First-principles data

Crystal, Space group, System, Method, Remark, Result
magnesium lanthanum nickel silicide MgLaNi₂Si₂, P3̄m1, -, HISS, -, "near-Fermi-level density of states (DOS, window half-width ≈ 0.4 eV) 0.442 states/eV per atom"
Pt-Al compound Pt₃Al, Pm3̄m, "silicon substitutional on platinum, 16.7% Si", PBEsol+SOC, -, "near-Fermi-level density of states (DOS, window half-width ≈ 0.4 eV) 0.416 states/eV per atom"
TiMn4Sn, F-43m, "neutral Ti vacancy, 24-atom cell", v2-sregTM, -, "near-Fermi-level density of states (DOS, window half-width ≈ 0.4 eV) 1.172 states/eV per atom; spin polarisation in the vicinity of the Fermi level 33.40 %; net spin magnetization integrated over the cell 14.44 μB; largest on-site spin moment 1.023 μB"
Mg3Y3Ir2Al, P31m, "Pd substituting for Ir, 1 in 6", HISS, -, "near-Fermi-level density of states (DOS, window half-width ≈ 0.4 eV) 0.495 states/eV per atom"
La-Pt-Ni-Ga compound La₂Pt₄NiGa₃, C222, -, r2SCAN+SOC, -, "near-Fermi-level density of states (DOS, window half-width ≈ 0.4 eV) 0.604 states/eV per atom"
scandium titanium nitride Sc₃Ti₅N₈, R3̄m, "neutral titanium on the scandium site, 32-atom cell", r2SCAN, -, "near-Fermi-level density of states (DOS, window half-width ≈ 0.4 eV) 0.372 states/eV per atom"
titanium tantalum carbide TiTa₂C₂, C2/c, "nitrogen substitutional on carbon, 1 in 12", HSE06, -, "near-Fermi-level density of states (DOS, window half-width ≈ 0.4 eV) 0.397 states/eV per atom"
W-Rh-Zn compound W₄Rh₅Zn, P4/mmm, -, SCAN, -, "near-Fermi-level density of states (DOS, window half-width ≈ 0.4 eV) 0.460 states/eV per atom"
Pt-In compound Pt₃In₇, Im3̄m, "lithium substitutional on indium (4-fold site), 1 in 28", PBEsol, -, "near-Fermi-level density of states (DOS, window half-width ≈ 0.4 eV) 0.274 states/eV per atom"
calcium palladium aluminum germanide Ca₂Pd₃Al₄Ge, P4̄m2, "silicon substitutional on aluminum (site 3 of 3), 25% Si", WC, -, "near-Fermi-level density of states (DOS, window half-width ≈ 0.4 eV) 0.450 states/eV per atom"
La5Ga2, C2/c, "Cd substituting for Ga, 1 in 8", r2SCAN, "doubtful: the cells may differ in a second way, such as a distortion that only some of them made, so their differences needn't come from the stated change", "near-Fermi-level density of states (DOS, window half-width ≈ 0.4 eV) 1.075 states/eV per atom"
yttrium neptunium hydride YNp₃H₈, Pm3̄m, -, LDA, -, "near-Fermi-level density of states (DOS, window half-width ≈ 0.4 eV) 1.346 states/eV per atom; spin polarisation in the vicinity of the Fermi level 76.18 %; isotropic shear modulus μ (Hill approximation) 30.68 GPa; E_Hill 82.67 GPa; largest on-site spin moment 2.894 μB; alloy formation enthalpy from the Fm3̄m parent compounds NpH₂ and YH₂ 6.143 meV atom⁻¹"
nickel indium antimonide Ni₆InSb, P4/mmm, -, OFR2, "doubtful: the average over energy may be far from the value at the Fermi level itself, and can even change the other way", "near-Fermi-level density of states (DOS, window half-width ≈ 0.4 eV) 0.849 states/eV per atom"
copper zirconium telluride Cu₂ZrTe₃, C2/m, "bismuth substitutional on tellurium (next to 2 Cu and 2 Zr), 1 in 12", LDA, -, "near-Fermi-level density of states (DOS, window half-width ≈ 0.4 eV) 0.260 states/eV per atom"
Co-Ag-Al compound Co₂AgAl₂, R3m, -, PBEsol, -, "near-Fermi-level density of states (DOS, window half-width ≈ 0.4 eV) 0.856 states/eV per atom; spin polarisation in the vicinity of the Fermi level -37.82 %; largest on-site spin moment 1.100 μB"
ordered SrMg₀.₅Zn₀.₅, P4/mmm, -, HISS, -, "near-Fermi-level density of states (DOS, window half-width ≈ 0.4 eV) 0.696 states/eV per atom; isotropic shear modulus μ (Hill approximation) 13.82 GPa; E_Hill 34.10 GPa; elastic constant C11 36.32 GPa; elastic constant C12 12.26 GPa; elastic constant C13 17.10 GPa"